Simulation summary

PBEsol run on Ga4SnSb2Se (I-42m) finished: bulk modulus B = 49 GPa
PBEsol run on BeCu2Br2Cl2 (Fmm2) finished: bulk modulus B = 32 GPa
r²SCAN run on Ta2HfNbC2 (P-1) finished: bulk modulus B = 222 GPa
PBEsol run on CaYAgIn (F-43m) finished: bulk modulus B = 56 GPa